DFT results

When I-substituted ZnO (P63mc, O-site dopant fraction 2.78%, dopant concentration 1.2×10²¹ cm⁻³) (neutral dopants in a periodic supercell, undoped r2SCAN lattice parameters, without SOC) is calculated with HSE06 on r²SCAN geometries (remark: not checked against measurements), the electron–dopant scattering potential (rms matrix element × cell volume) for states 0.60 Å⁻¹ apart and 1.05 eV from the band edge is 98 eV Å³.
We ran TASK on r²SCAN geometries on Bi-substituted InP (F-43m, 3.12% Bi occupancy on the P site, 6.1×10²⁰ cm⁻³) (without spin-orbit coupling, r2SCAN+rVV10 cell size and shape kept as before doping, periodically spaced neutral dopants) (remark: not checked against measurements) and found that its electron–dopant scattering potential (rms matrix element × cell volume) for states 0.93 Å⁻¹ apart and 0.90 eV from the band edge is 63 eV Å³.
When ZnO (space group P63mc) with 2.08% Al occupancy of the Zn sites (8.8×10²⁰ Al atoms per cm³) (neutral dopants in a periodic supercell, undoped r2SCAN lattice parameters, without SOC) is calculated with TASK on r²SCAN geometries (remark: not checked against measurements), the electron–dopant scattering potential (rms matrix element × cell volume) for states 0.60 Å⁻¹ apart and 1.05 eV from the band edge is 11 eV Å³.
We ran LAK on r²SCAN geometries on Sn-substituted SiGe (F-43m, 3.7% Sn occupancy on the Si site, 8.7×10²⁰ cm⁻³) (ordered alloy supercell, periodic charge-neutral doping, pristine r2SCAN lattice constants, SOC not included) (remark: not checked against measurements) and found that its electron–dopant scattering potential (rms matrix element × cell volume) for states 1.07 Å⁻¹ apart and 0.12 eV from the band edge is 10 eV Å³.
We ran r2SCAN on Sn-doped 4H-SiC (P6₃mc, 1.56% of C sites substituted, 7.6×10²⁰ cm⁻³) (neutral dopant in a periodic supercell, hexagonal site with 4 Si neighbors, undoped r2SCAN lattice parameters, 3m site symmetry, without SOC) (remark: not checked against measurements; another form is close in energy, and other methods may prefer it) and found that its electron–dopant scattering potential (rms matrix element × cell volume) for states 1.18 Å⁻¹ apart and 0.00 eV from the band edge is 92 eV Å³.
We ran HSE06 on r²SCAN geometries on 3C-SiC (space group F-43m) with 1.56% of the C atoms replaced by Bi (7.6×10²⁰ cm⁻³) (neutral dopants in a periodic supercell, undoped r2SCAN lattice parameters, without SOC) (remark: not checked against measurements) and found that its electron–dopant scattering potential (rms matrix element × cell volume) for states 1.44 Å⁻¹ apart and 0.00 eV from the band edge is 200 eV Å³.
We ran LAK on r²SCAN geometries on 3C-SiC (F-43m) with Te on 3.12% of the C sites (1.5×10²¹ cm⁻³) (periodic array of neutral dopants, at the undoped r2SCAN lattice, no spin-orbit coupling) (remark: not checked against measurements) and found that its electron–dopant scattering potential (rms matrix element × cell volume) for states 1.44 Å⁻¹ apart and 0.00 eV from the band edge is 210 eV Å³.
When SnO₂ (tetragonal, P42/mnm) with 4.17% Ti occupancy of the Sn site (1.1×10²¹ cm⁻³) (neutral dopants in a periodic supercell, undoped r2SCAN lattice parameters, without SOC) is calculated with HSE06 on r²SCAN geometries (remark: not checked against measurements), the electron–dopant scattering potential (rms matrix element × cell volume) for states 0.65 Å⁻¹ apart and 1.50 eV from the band edge is 100 eV Å³.